DFT results

We ran r²SCAN+rVV10 on the ligand transfer Cl* + Zn(C2H5)2 → C2H5* + ZnCl(C2H5), which hands C2H5 to a top Co atom (originally bonded to 5 Cl) on CoCl2(10-14) (1.49 nm² cell) (remark: its electronic state is in doubt) and found that its ZPE correction to the reaction energy (separated reactants → separated products) is 0.00 eV.
We ran r²SCAN+rVV10 + harmonic transition-state theory on rescaled rev-vdW-DF2 geometries and vibrations on diffusion of subsurface C toward the Ir(111) surface (1.7 C atoms/nm², from the lowest-energy site at a depth of 2.15–4.3 Å to the lowest-energy site within 2.15 Å below the surface) and found that its log₁₀ rate constant (s⁻¹) at 200 °C is -12.4, its log₁₀ rate constant (s⁻¹) at 300 °C is -8.0 and its log₁₀ rate constant (s⁻¹) at 400 °C is -4.9.
We ran rev-vdW-DF2 on the reaction AlH(CH3)2* + TiI4* → AlH(CH3)2I* + TiI3* on Al-terminated Al3Ti(110) and found that its Ti-I bond length in the transition state (breaking bond) is 3.84 Å, its forming Al-I bond distance at the TS is 3.15 Å, its modulus of the imaginary harmonic frequency of the transition structure on a rigid slab is 21 cm-1, its total net Bader charge of the adsorbed species in the TS geometry is -1.79 e and its ΔZPE‡ (forward) is -0.02 eV.
When a single Co adatom on α-cristobalite SiO2(101) with 4.9 F per nm² (unreacted with the surface) is calculated with rev-vdW-DF2 (remark: the same calculation in r2SCAN+rVV10 missed its lab check), the energy required to remove the adatom from the surface to vacuum as a free atom is 0.15 eV.